Calculated properties

We ran transition-state theory on HSE06-D3(BJ)//r²SCAN+rVV10 on the etch step (*O)2Si(OH)2 + H2O(g) + H2O(g) → (*O)Si(OH)3 + *OH + H2O(g) (H2O breaking the Si-O back bond, with a second H2O as the proton's relay; once the site has reacted with 1 H2O) on SiO₂ (amorphous, free surface OH: 1.4 nm⁻²) (scission of the 1.63 Å bond at the Si with starting Si-O bonds of 1.61, 1.62, 1.63 and 1.63 Å, in-plane cell area 1.45 nm²) (remark: r2SCAN+rVV10 missed its lab check on barriers; one patch of a glass that a learned potential made; one site of one small amorphous model; the barrier may be largely the molecule's release from another site; the products lie above the transition state; the surface is metastable, as it has a lower form) and found that its log10(k/s⁻¹) for barrier crossing from the adsorbed state at 25 °C is -4.3, its log10(k/s⁻¹) for barrier crossing from the adsorbed state at 250 °C is 3.3 and its log10(k/s⁻¹) for barrier crossing from the adsorbed state at 600 °C is 7.5.